Simulation summary

With MACE-MPA-0 (machine-learned potential), we obtain for TaNb2N3 [#63] (Cmcm configuration, 56% heteroatomic pairs) a formation energy of -1.10 eV/atom.
With PBEsol, we obtain for Mg3Ag2Se4 [#215] a lowest optical phonon at the zone centre (negative if imaginary) of 38.38 cm⁻¹ and a birefringence (extraordinary less ordinary index) of 0.000.
With PBE+D3(BJ), we obtain for PtS2 [P-3m1] (+2% biaxial strain in the (0001) plane, other dimensions held) a lowest optical phonon at the zone centre (negative if imaginary) of 286.0 cm⁻¹.
With PBEsol, we obtain for Sc2InYN4 [#123] (remark: without LO-TO splitting) a highest zone-center phonon of 622 cm-1.